DFT results

| formula | space group | system | theory | remark | result |
|---|---|---|---|---|---|
| fluorite-type calcium fluoride | - | Ni_i diffusion, q = +2, unpaired electrons: 2 | HSE06 | r2SCAN's value in the smaller cell, where this and the later corrections are taken, differs from the larger cell's by 0.29 eV; this method missed its lab check | activation energy for 3D migration 2.02 eV |
| wurtzite aluminum nitride | - | aluminum diffusion via vacancies, q = -3 | CCSD(T) embedded in RPA+ | not checked against measurements | activation energy for one hop over the second-shortest distance (3.11 Å) 2.14 eV |
| zircon-type hafnium orthosilicate | I41/amd, No. 141 | B_i diffusion, q = +3 | r2SCAN | - | migration barrier E_m in the [0 0 1] direction 0.54 eV; 3D migration energy E_m (upper bound) 2.57 eV |
| β-silicon nitride | - | In_i diffusion, q = +1 | r2SCAN | this method missed its lab check | activation energy for migration along [0 0 1] 0.05 eV |
| zinc-blende indium(III) phosphide | F-43m, No. 216 | Na_i diffusion, q = +1 | HSE06 | - | migration barrier for 3D diffusion 0.91 eV |
| In2O3 | - | S migration by the interstitial mechanism, bixbyite, charge +2 | HSE06 | this method missed its lab check | activation energy for 3D migration 1.53 eV |
| θ-aluminum oxide | C2/m, No. 12 | Be_i diffusion, q = +2 | r2SCAN | - | migration barrier E_m in the [0 1 0] direction 0.85 eV; upper bound on the migration barrier in the (2 0 -1) plane 1.40 eV; 3D migration energy E_m (upper bound) 1.54 eV |
| ZnTe | F-43m | Cl migration by the interstitial mechanism, zinc-blende, charge -1 | r2SCAN | - | migration barrier for 3D diffusion 1.08 eV |
| 3C-silicon carbide | - | H_i diffusion, q = +1 | RPA+ on HSE06's orbitals | this method missed its lab check | activation energy for 3D migration 0.60 eV |
| rutile germania | P42/mnm, No. 136 | Cr_i diffusion, q = +3, unpaired electrons: 3 | r2SCAN | - | migration barrier E_m in the [1 0 0] direction 1.79 eV; 3D migration energy E_m (upper bound) 1.88 eV |
| HfO2 | P21/c | Mg migration by the vacancy mechanism, monoclinic, on Hf's site, paired with a vacancy of Hf, charge -6 | HSE06 | The guest and the vacancy have formal charges of one sign, so they may repel, and be kept together only by the definition | migration barrier E_m in the [0 0 1] direction 2.13 eV; highest saddle-point energy for solute jumps 1.82 eV |
| LiTaO3 | R3c | F migration by the vacancy mechanism, rhombohedral, on O's site, paired with a vacancy of O, charge +1 | r2SCAN | - | migration barrier at least along [1 2 -1] 2.03 eV; highest saddle-point energy for solute jumps 2.03 eV; 3D migration energy E_m (upper bound) 2.00 eV |
| La2O3 | P-3m1 | Zn migration by the interstitial mechanism, hexagonal, charge +2 | r2SCAN | The lowest form's or the saddle's largest moves, in the smaller cell and then in HSE06, add up to over 0.8 Å, so HSE06's value is less sure | 2D migration barrier in the (0 0 1) plane 0.30 eV; 3D migration energy E_m (upper bound) 1.73 eV |
| β-gallium(III) oxide | - | Li_i diffusion, q = +1 | RPA+ on HSE06's orbitals | this method missed its lab check | activation energy for migration along [0 1 0] 0.35 eV |
| wurtzite gallium(III) nitride | - | germanium–vacancy pair moving on the gallium sublattice, q = -2 | CCSD(T) embedded in RPA+ | this method missed its lab check | migration energy barrier E_m within the (0 0 1) plane 2.67 eV |
| hexagonal boron nitride | - | oxygen–vacancy pair moving on the nitrogen sublattice, q = +2 | HSE06 | The guest and the vacancy have formal charges of one sign, so they may repel, and be kept together only by the definition; At the highest saddle the closed shell isn't the lowest electronic state; this method missed its lab check | migration energy barrier E_m within the (0 0 1) plane 6.15 eV |
| monoclinic zirconium dioxide | - | N_i diffusion, q = +3 | CCSD(T) embedded in RPA+ | this method missed its lab check | migration energy barrier E_m within the (1 0 0) plane 1.76 eV |
| GaP | - | Hf migration by the interstitial mechanism, zinc-blende, charge 0, unpaired electrons: 2 | RPA+ on HSE06's orbitals | - | activation energy for 3D migration 1.27 eV |
| zinc-blende cadmium telluride | F-43m, No. 216 | Ca_i diffusion, q = +2 | HSE06 | - | migration barrier for 3D diffusion 1.09 eV |
| rutile titania | P42/mnm, No. 136 | Ca_i diffusion, q = +2 | HSE06 | The test that the top is a first-order saddle didn't settle | migration barrier E_m in the [0 0 1] direction 1.40 eV |
| zinc-blende aluminum arsenide | F-43m, No. 216 | Si_i diffusion, q = +2 | r2SCAN | At the highest saddle the closed shell isn't the lowest electronic state | migration barrier for 3D diffusion 1.45 eV |
| zinc-blende gallium(III) arsenide | - | Si_i diffusion, q = +2 | r2SCAN | - | activation energy for 3D migration 1.01 eV |
| zircon-type ZrSiO4 | I41/amd, No. 141 | Cu_i diffusion, q = +1 | HSE06 | - | migration barrier E_m in the [0 0 1] direction 0.05 eV |
| zinc-blende ZnSe | - | aluminum–vacancy pair moving on the zinc sublattice, q = -1 | RPA+ on HSE06's orbitals | this method missed its lab check | activation energy for 3D migration 1.53 eV |
| diamond-cubic germanium | - | Ga_i diffusion, q = +1 | RPA+ on r²SCAN's orbitals | - | activation energy for 3D migration 1.13 eV |
| SrTiO3 | - | F migration by the interstitial mechanism, tetragonal, charge -1 | HSE06 | this method missed its lab check | migration energy barrier E_m within the (1 1 0) plane 0.90 eV |
| BaNb2O6 | Pbam | O migration by the vacancy mechanism, charge: -2, path: the easiest | r²SCAN on a learned potential's paths | - | migration barrier E_m 0.50 eV |